r²SCAN+rVV10 gives LiAgSiS<sub>3</sub> (P2<sub>1</sub>) (spin polarization neglected) a density of 3.28 g/cc and an E<sub>coh</sub> per atom of 3.94 eV atom⁻¹.
r2SCAN predicts that the (20-1) facet of Pb<sub>15</sub>NiS<sub>32</sub> (C2) (spin polarization neglected) has a surface formation energy of 0.33 J/m2.
HSE06 predicts that CaBeF<sub>4</sub> (I4<sub>1</sub>/amd) has a calculated VBM–CBM gap of 10.37 eV.
r2SCAN gives SeS<sub>3</sub> (P2<sub>1</sub>) an incompressibility of 6 GPa.
r²SCAN+rVV10 predicts that Bi<sub>2</sub>S<sub>3</sub> (P6<sub>3</sub>mc) has a calculated direct gap E<sub>g</sub>^dir of 1.02 eV. Measurements on Bi2S3 (Pnma) find a smallest direct gap of 1.7 eV (electrodeposited film).
LDA gives Nb<sub>2</sub>N<sub>3</sub> (Pnma) a volume of 9.6 Å³/atom.
HSE06 predicts that TlTi<sub>11</sub>Ge<sub>11</sub>TaO<sub>48</sub> (Amm2) has a density of 5.68 g/cc and an energy relative to competing phases of 47 meV/atom.
PBEsol gives LiZr2Nb2Ge2O (P4/nmm) a magnetic moment per atom of 0.00 μB per atom.
HSE06 predicts that 4H-InN (P63mc) has a calculated direct gap E<sub>g</sub>^dir of 0.59 eV and a calculated band-gap energy (incl. SOC) of 0.59 eV. When InN (phase not stated) is measured, the band gap is 0.7 eV (approximate, revised value). When InN (wurtzite, P63mc) is measured, the band gap is 0.7 eV (298 K, approximate).
G0W0 with spin-orbit coupling predicts that CdBeO<sub>2</sub> (I-42d) has a calculated VBM–CBM gap of 3.38 eV.
r2SCAN gives the (0001) surface of Pd3Al4Ge (R-3m) a work function φ of 4.69 eV.
r²SCAN+U+rVV10 predicts that NiSiF6 (R-3) has an incompressibility of 53 GPa.
r²SCAN+rVV10 predicts that NaSrP (P-62m) has a modulus of elasticity in shear of 32 GPa and a Young's modulus (Y) of 78 GPa.
r2SCAN gives Y2C electride (R-3m) a maximum on-site magnetic moment of 0.02 μ_B, a saturation magnetization of 0.05 T and an absolute value of the spin polarization at E<sub>F</sub> of 4 %.
r²SCAN for the defects, against the other code's G0W0 band edges predicts that In3GaO6 (R-3) has a p-type pinning energy E<sub>pin</sub>(p) − E<sub>VBM</sub>(G₀W₀) of 1.47 eV and an n-type doping limit below the G0W0 CBM of -1.84 eV.
r2SCAN gives Cu3Hg3Be3Al2BTe12 (I-4) a volume of 27.0 Å³/atom.
r2SCAN predicts that Cr<sub>3</sub>C<sub>6</sub>Sb<sub>2</sub>Te<sub>2</sub> (P-3m1) has a density of 4.97 g/cc, an energy relative to competing phases of 31 meV/atom, an E<sub>coh</sub> per atom of 5.19 eV atom⁻¹ and a DOS at the Fermi level of 0.15 per eV per atom.
r2SCAN predicts that the (001) facet of Ta<sub>2</sub>Mo<sub>2</sub>GaB<sub>4</sub> (Immm) has a r2SCAN molecular adsorption energy of H<sub>2</sub>O of -0.68 eV.
r²SCAN+rVV10 predicts that Cs5Cd3F11 (P4/mmm) has an incompressibility of 51 GPa.
r2SCAN predicts that Rb<sub>3</sub>V<sub>5</sub>O<sub>14</sub> (P31m) has a density of 3.50 g/cc, an energy relative to competing phases of -15 meV/atom and an E<sub>coh</sub> per atom of 5.52 eV atom⁻¹.
r2SCAN gives the (0001) surface of InHf2SbS6 (P-31m) (remark: may be polar) a surface formation energy of 0.16 J/m2.
r²SCAN+rVV10 predicts that InRh<sub>3</sub>Te<sub>2</sub>S<sub>3</sub> (Pca2<sub>1</sub>) has an E<sub>f</sub> of -0.55 eV atom⁻¹.
r2SCAN predicts that SrB<sub>4</sub>O<sub>7</sub> (Pmn2<sub>1</sub>) has a density of 4.01 g/cc, an energy relative to competing phases of -24 meV/atom and an E<sub>coh</sub> per atom of 6.69 eV atom⁻¹. As measured, it has a density of 4.01 g/cm³ (orthorhombic, single crystal).
r2SCAN predicts that CdAl2SnAs4 (I-4) has an E<sub>f</sub> of -0.40 eV atom⁻¹.